DFT results

We ran DFT-r2SCAN on nitrogen on the oxygen site neighboring a lanthanum vacancy defect (N_{O}–Vac_{La}) in A-La2O3 (charge +2, at a 4-fold site of O, C1 symmetry) and found that its average distance between the defect N atom and 2 neighboring O atoms is 1.262 Å and its net μ_spin is 0 Bohr magnetons.
We ran DFT-r2SCAN on calcium on the zirconium site neighboring nitrogen on the oxygen site (Ca_{Zr}–N_{O}) in m-ZrO2 (charge +3, at a 3-fold site of O, C1 symmetry) (remark: the structure may be metastable in r2SCAN) and found that its average distance between the defect N atom and 2 neighboring O atoms is 1.263 Å and its net μ_spin is 0 Bohr magnetons.